Calculated properties

Formula, Space group, Case, Functional, Remark, Result
PdNi2Al, "P4/mmm, #123", at a pressure of 2.5 GPa, EAM (force field), without LO-TO splitting, top zone-centre optical mode 312 cm-1
β-WB, Cmcm, -2.4% uniaxial strain along [010], HISS, without LO-TO splitting, top zone-centre optical mode 669 cm-1
Sr2AgAs, "Fm-3m, #225", -, PBEsol on HSE06 bands with spin–orbit coupling, -, "electron mobility (directional average, 300 K) 442.3 cm2/V·s; isotropically averaged hole mobility (T = 300 K) 708.0 cm2/V·s"
RbCsMgCl4, "I4mm, #107", -, PET-OMat-S (machine-learned potential), -, bulk modulus 18 GPa